InGa2AlP2As2 in Cm by GFN1-xTB (tight binding) → ω_max(Γ) of the simulation cell 393.0 cm-1
lead zirconium oxide in R-3 by DFT (PBEsol) → ω_max(Γ) of the simulation cell 631.5 cm-1
NbVMoO8 in Cm by HSE06 hybrid DFT → ω_max(Γ) of the simulation cell 1053 cm-1
RbFeTe2 in C2/c by HSE06 hybrid DFT → ω_max(Γ) of the simulation cell 246.2 cm-1, maximum local spin moment 3.700 Bohr magnetons
Sn3GeO4 in R3 by PET-OMat-S (machine-learned potential) → ω_max(Γ) of the simulation cell 452.2 cm-1, alloy formation enthalpy from the P213 parent compounds SnO and GeO -6.616 meV per atom
Mg5CdTe6 in P31m by r2SCAN meta-GGA → ω_max(Γ) of the simulation cell 261.6 cm-1
Rb2LiSb in Cmcm by SevenNet-0+D3(BJ) (machine-learned potential) → ω_max(Γ) of the simulation cell 334.2 cm-1
B2AsP in P3m1, m/n superlattice, m = 1, n = 1 by r2SCAN meta-GGA → ω_max(Γ) of the simulation cell 767.7 cm-1
Si6C3Sn2Ge in Fmm2 by r2SCAN meta-GGA → ω_max(Γ) of the simulation cell 701.6 cm-1, alloy formation enthalpy from the Fmm2 parent compounds Si2CSn and Si2CGe 1.067 meV per atom
Rb2NaLiBr4 in P4mm by PET-MAD-S 1.6 (machine-learned potential) → ω_max(Γ) of the simulation cell 342.9 cm-1
Ge3Se4O2 in P1 by HSE06 hybrid DFT → ω_max(Γ) of the simulation cell 814.2 cm-1, alloy formation enthalpy from the P3121 parent compounds GeO2 and GeSe2 81.99 meV per atom
Cs2RbKH4 in P4/mmm by rev-vdW-DF2 → ω_max(Γ) of the simulation cell 708.8 cm-1